Q: What does ωB97M-V/SMD//B3LYP-D4 give for the aqueous reaction Si(NH₂)₂(OH)-NH₂ + OH⁻ (Si–N scission, SiN_x cluster model) (3 further explicit waters, etchant at 1 mol/L, associative path) (remark: this method missed its lab check; ωB97M-V's Si-N barriers are far below those from measured etch rates)?
A: The gas-phase electronic component of the free-energy barrier at 25 °C is -48.4 kJ/mol, the implicit-solvent correction to the activation free energy at 25 °C is 35.3 kJ/mol, the zero-point energy contribution to the Gibbs free energy of activation at 25 °C is 18.9 kJ/mol, the finite-temperature enthalpy correction to the Gibbs free energy barrier (without ZPVE) at 25 °C is -5.8 kJ/mol and the −TΔS‡ at 25 °C is 64.1 kJ/mol.

Q: What does PBEsol + Landauer transport give for the Σ53 (950)[001] symmetric tilt grain boundary in bcc Ta (remark: the same calculation in r2SCAN missed its lab check; may depend on the cell's size)?
A: The AR is 0.644 fΩ m², the 1 − T̄ (T̄ = mean electron transmission probability) is 53.5 % and the Landauer G/A is 0.8306 ×10¹⁵ S/m².

Q: What does r2SCAN+rVV10 give for bis(N,N'-diisopropylacetamidinato)cobalt adsorbed on hydroxylated α-Al2O3(0001), with 15.3 bridging OH per nm² (coverage 0.73 per nm², intact)?
A: The closest-contact distance between adsorbate H and surface H atoms not bonded to each other is 1.98 Å, the largest change in cobalt-nitrogen bond length on adsorption is 0.019 Å and the largest change in carbon-nitrogen bond length on adsorption is 0.010 Å.

Q: What does r2SCAN+rVV10 on rescaled rev-vdW-DF2 geometries give for antimony replacing one host atom in the outermost plane of the rhodium (100) surface (remark: the same calculation in rev-vdW-DF2 missed its lab check on pure metals)?
A: The substitutional incorporation energy (Sb source: gaseous SbH₃ minus 3/2 H₂, Rh sink: crystalline Rh) is -3.76 eV and the segregation energy relative to the equivalent site 3.7 Å below the surface (negative if this site is favored) is -1.98 eV.

Task: estimate the CCSD(T)//ωB97X-D3(BJ) result for dissociative electron capture by gaseous SF₂ to give SF + F⁻ (remark: not checked against measurements).
Answer: thermochemical threshold at 0 K 0.45 eV

Task: estimate the r2SCAN+rVV10 result for the reaction HfCl4 → HfCl3* + Cl* at a full inhibitor layer of aniline (bound by aniline + OH* → C6H6N* + H2O; 3.8 per nm²), less one molecule per cell, on model Ru native oxide: disordered RuO₂ overlayer on Ru(0001), 3.8 OH per nm² (1.57 nm² cell) (remark: not checked against measurements; one patch of a glass that a learned potential made).
Answer: reaction energy with the products still adsorbed, referenced to the separated reactants -2.90 eV

Task: estimate the DD-r2SCAN result for the vacancy–C complex (V_N–C_N) in β-Si₃N₄ (in its lowest form at each charge) (remark: the supercell may bias an open shell's anisotropy; not checked against measurements).
Answer: dE_f/dε_∥ ((001) biaxial strain, tension positive, charge state -1, EF = E_VBM) 7 meV/%, dE_f/dε for uniaxial stress ∥ [100] (ε > 0 in tension, q = -1, EF = E_VBM, min. over orientations) -123 meV/% and formation energy change per unit tensile strain under [100] uniaxial stress, highest value over orientations, q = -1, EF at the valence band maximum 114 meV/%

Task: estimate the RPBE on r2SCAN geometries result for interstitial Li in TaSi2 (space group P6222) (remark: not checked against measurements).
Answer: solution energy of Li relative to bulk Li 2.67 eV

Q: What does one-shot HSE06 on r2SCAN+rVV10 orbitals and geometries give for a freestanding ZrO₂ membrane with (001) faces and 6 cation layers, derived from the antipolar orthorhombic Pbca polymorph (indexed on a 10.1 × 5.3 × 5.1 Å cell, with 2 H2O taken up on each face per 53 Å² cell) (remark: not checked against measurements)?
A: The energy measured from the monoclinic (P21/c) bulk and a reservoir of free H₂O at 0 K is 172.6 meV per cation and the E(parent bulk) − E(monoclinic P21/c bulk) is 54.5 meV per cation.

Q: What does PBE0-D3(BJ) give for the gas-phase reaction SiF3N(CH3)2 → CH3NCH2 + SiHF3 (remark: the same calculation in ωB97M-V missed its lab check on main-group barriers)?
A: The ΔH‡ at 298 K for one step is 320.3 kJ/mol and the entropy of activation at 298 K and 1 bar for a single step is 1 J/(mol K).

Q: What does DFT-r2SCAN give for an O atom (neighbours In at 2.00 Å (which has 5 O), In at 2.07 Å (5 O), In at 2.10 Å (6 O)) in amorphous ternary oxide containing indium and gallium in a mole ratio of 3 to 1 (defect-free, quenched sample 2) (remark: not checked against measurements; a learned potential made the glass)?
A: The initial-state O 1s core-level binding energy shift relative to the O average in the defect-free film is -0.29 eV.

Q: What does DFT-r2SCAN give for a Zn atom (bonded to 4 O; 3.38 Å from the defect) at an O vacancy (charge +2; the missing O was bonded to 2 In and 2 Zn; nearest metals Zn at 1.8 Å, Zn at 2.4 Å, In at 2.6 Å, Zn at 2.6 Å and In at 2.7 Å) in amorphous ternary oxide containing indium and zinc in a mole ratio of 1 to 3 (remark: such values missed their lab check; a learned potential made the glass)?
A: The nuclear quadrupole coupling constant C_Q of ⁶⁷Zn is 20.0 MHz and the EFG asymmetry parameter η is 0.10.